DFT results

According to r2SCAN+rVV10, C4H11ClSi (Pna21) has a calculated energy gap of 5.74 eV.
At the r²SCAN level, B4CrMn (P6/mmm) shows a compression modulus of 210 GPa.